DFT results

Crystal  Space group  System  Theory  Remark  Surface energy [J/m²]
orthorhombic cadmium stannate  -  (010) facet, 14.9 Å thick film  GGA-PBEsol  -  0.96
gallium(III) sulfide (Ga2S3)  R-3  (11-20) facet, 6.2 Å thick film  GGA-PBEsol  doubtful: it includes the strain energy of another functional's geometry  0.23
Nb2Se3  P21/m  (010) facet, 5.2 Å thick film  GGA-PBE  -  0.67
zinc-blende indium nitride  -  (110) facet, 7.1 Å thick film  PET-OMAD-S (machine-learned potential)  -  1.44
YMn2GeC  Cmcm  (100) facet, 3.7 Å thick film  GGA-PBEsol  -  2.16
gamma-copper iodide  -  (110) facet, 8.4 Å thick film  GGA-PBEsol  -  0.16
TiO  P-62m  (10-11) surface, 4.7 Å film  r²SCAN  doubtful: it includes the strain energy of another functional's geometry  1.73
Ge5S2Te3  Cm  (010) facet, 4.0 Å thick film  PET-OMAD-S (machine-learned potential)  -  0.23